{"formula": "MoO6Te", "sg": "P4/mmm, no. 123", "xc": "PET-OMat-S (machine-learned potential)", "C44 [GPa]": 90.10, "isotropic Poisson ratio (VRH)": 0.202, "longitudinal wave speed c_L in a polycrystal [km/s]": 8.625, "transverse sound velocity v_t of the polycrystalline aggregate [km/s]": 5.269, "Θ_D (elastic) [K]": 721.0}
{"formula": "ordered Sn0.5Ge0.5S0.5Se0.5", "sg": "R3m, no. 160", "xc": "PET-OMAD-S (machine-learned potential)", "C44 [GPa]": 38.17, "isotropic Poisson ratio (VRH)": 0.264, "longitudinal wave speed c_L in a polycrystal [km/s]": 3.796, "transverse sound velocity v_t of the polycrystalline aggregate [km/s]": 2.149, "Θ_D (elastic) [K]": 250.9}
{"formula": "Si5Sn", "sg": "P3m1, no. 156", "case": "in the GeSi5 lattice", "xc": "GFN1-xTB (tight binding)", "C44 [GPa]": 25.41}
{"formula": "Co2CuNi", "sg": "P-6m2, no. 187", "xc": "EAM (force field)", "C44 [GPa]": 53.91, "isotropic Poisson ratio (VRH)": 0.316, "longitudinal wave speed c_L in a polycrystal [km/s]": 5.268, "transverse sound velocity v_t of the polycrystalline aggregate [km/s]": 2.730, "Θ_D (elastic) [K]": 405.8}
{"formula": "MoSeTe", "sg": "P6_3mc, no. 186", "xc": "MACE-MPA-0+D3(BJ) (machine-learned potential)", "C44 [GPa]": 13.03, "isotropic Poisson ratio (VRH)": 0.271}
{"formula": "SnSSe", "sg": "P3m1", "case": "on the lattice of GeSSe", "xc": "PBE+D3(BJ)", "C44 [GPa]": 16.99}
{"formula": "LiS2Sb", "sg": "R-3m, no. 166", "xc": "PET-MAD-S 1.6 (machine-learned potential)", "C44 [GPa]": 25.23, "isotropic Poisson ratio (VRH)": 0.245, "longitudinal wave speed c_L in a polycrystal [km/s]": 4.579, "transverse sound velocity v_t of the polycrystalline aggregate [km/s]": 2.660, "Θ_D (elastic) [K]": 321.8}
{"formula": "FHg2P", "sg": "R3m, no. 160", "xc": "SevenNet-l3i5 (machine-learned potential)", "C44 [GPa]": 2.98}
{"formula": "O6Pb2SnTi", "sg": "Fm-3m, no. 225", "xc": "GGA-PBEsol", "C44 [GPa]": 28.61}
{"formula": "IrNi", "sg": "P4/mmm, no. 123", "case": "in the CoNi lattice", "xc": "GGA-PBEsol", "C44 [GPa]": 310.5, "maximum atom-resolved spin moment [Bohr magnetons]": 0.000, "isotropic Poisson ratio (VRH)": 0.332, "longitudinal wave speed c_L in a polycrystal [km/s]": 7.081, "transverse sound velocity v_t of the polycrystalline aggregate [km/s]": 3.554, "Θ_D (elastic) [K]": 544.2}
{"formula": "Zr5NbC3N3", "sg": "P3m1", "xc": "MACE-MPA-0 (machine-learned potential)", "C44 [GPa]": 171.1}
{"formula": "BiCu3S3", "sg": "R-3, no. 148", "xc": "MACE-MPA-0 (machine-learned potential)", "C44 [GPa]": 15.47, "isotropic Poisson ratio (VRH)": 0.348, "longitudinal wave speed c_L in a polycrystal [km/s]": 3.413, "transverse sound velocity v_t of the polycrystalline aggregate [km/s]": 1.647, "Θ_D (elastic) [K]": 205.9}